mBEEF predicts that a (10-10) film of AlSiO3 (about 8 Å thick (on the ordered crystal's own axes), with Te for the outermost O) has an ionisation energy of 3.94 eV.
DFT-r2SCAN gives In substituting for Al in a sheet of MgAl2Se4 (1 in 8) an ionisation energy of 5.27 eV.
SCAN+rVV10 predicts that the (11-20) surface of CdSe₂TeZn₂ in P3m1 (8.4 Å thick layer) has an ionisation energy of 5.80 eV.
r2SCAN+rVV10 predicts that a nanosheet of ordered Hf₀.₂₅Zr₀.₂₅Ti₀.₅Se₂ in C2/m (number of layers: 2) has an ionisation energy of 5.61 eV.
DFT-PBEsol predicts that the (11-20) surface of InNaSe₂ in R-3m (4.0 Å thick layer) has an ionisation energy of 5.64 eV.
DFT-PBEsol predicts that the (100) surface of AlSb in P42/mnm (15.0 Å film) has an ionisation energy of 5.11 eV. In experiments on AlSb (F-43m), the ionisation energy is 5.2 eV.
DFT (LDA) gives the (100) surface of CaH₄Pt in Immm (9.6 Å thick layer) an ionisation energy of 5.33 eV.
vdW-DF3-opt2 predicts that the (001) surface of Cu₂HfS₂Se in C2/m (13.3 Å thick layer) has an ionisation energy of 4.79 eV.
DFT-HSE06 predicts that the (10-11) surface of Bi₂O₆Sr in P6₃/mcm (8.8 Å thick layer) has an ionisation energy of 8.41 eV.
r2SCAN+D3(BJ) gives a nanosheet of manganese(II) fluorosulfate in P-3 (thickness 1 layer) an ionisation energy of 6.56 eV.
DFT-HSE06 predicts that a nanosheet of lead monoxide in Pnma (number of layers: 2) has an ionisation energy of 5.21 eV.
DFT-PBEsol gives the (10-10) surface of Fr2ThI6 in P-3m1 (21.8 Å film) an ionisation energy of 5.52 eV.
DFT-HSE06 gives the (110) surface of strontium diphosphate in C2/m (11.4 Å thick layer) an ionisation energy of 6.53 eV.
HISS predicts that the (11-20) surface of F₆ReZn in R-3 (10.3 Å thick layer) has an ionisation energy of 8.14 eV.
TASK predicts that the (001) surface of BBrMg₂N₂ in C2/c (12.2 Å thick layer) has an ionisation energy of 5.93 eV.
DFT-PBEsol predicts that the (11-20) surface of Br₃LiSn in R3c (10.8 Å thick layer) has an ionisation energy of 6.32 eV.
DFT-HSE06 predicts that the (010) surface of HfO₄V in P2₁/c (7.7 Å thick layer) has an ionisation energy of 6.51 eV.
r2SCAN+D3(BJ) predicts that a nanosheet of ordered Hf₀.₅Zr₀.₅SSe in C2/m (number of layers: 5) has an ionisation energy of 6.20 eV.
DFT-r2SCAN gives the (100) surface of LiO₂RbZn in I-4m2 (3.5 Å thick layer) an ionisation energy of 4.11 eV.
DFT-PBEsol predicts that the (101) surface of Lu2MoO6 in I-42m (11.6 Å film) has an ionisation energy of 6.46 eV.
r2SCAN+D3(BJ) predicts that a nanosheet of gallium(I) chloride in C2/m (number of layers: 3) has an ionisation energy of 4.84 eV.
DFT-r2SCAN predicts that a (010) surface slab of ordered Cd₀.₈Zn₀.₂S (≈10-Å-thick layer, film plane {110} in the underlying cubic frame) has an ionisation energy of 6.15 eV.
TASK gives the (100) surface of SrTeF6 in C2/m (8.9 Å film) an ionisation energy of 7.43 eV.
DFT-r2SCAN predicts that the (010) surface of In2MnZr2S6 in C2/m (16.3 Å film) (remark: not the ground state) has an ionisation energy of 5.07 eV.
DFT-r2SCAN gives a nanosheet of MnO₄Pd an ionisation energy of 8.20 eV.
DFT-r2SCAN gives the (11-20) surface of ordered AlP₀.₂₅As₀.₇₅ in P3m1 (4.0 Å thick layer) an ionisation energy of 6.01 eV.
HISS+SOC gives the (100) surface of Pb₃S₄SeSn₂ in I4mm (4.2 Å thick layer) an ionisation energy of 5.37 eV.
HSE06+D3(BJ) predicts that a sheet of SnHgSe2 in R3m (1 layer) (remark: doubtful) has an ionisation energy of 5.14 eV.
DFT-HSE06 predicts that the (001) surface of MoO₆Rh₂ in P4₂/mnm (9.0 Å thick layer) has an ionisation energy of 4.35 eV.
DFT-r2SCAN gives the (101) surface of AlGaS₄Sr in P4/nbm (9.2 Å thick layer) an ionisation energy of 6.26 eV.
DFT-HSE06 gives a nanosheet of ordered Sn₀.₅Ge₀.₅Bi₂Te₄ in P2/m (thickness 1 layer) an ionisation energy of 5.18 eV.
WC gives the (110) surface of ordered PbS₀.₂Se₀.₈ in I4/m (13.6 Å thick layer) an ionisation energy of 4.70 eV.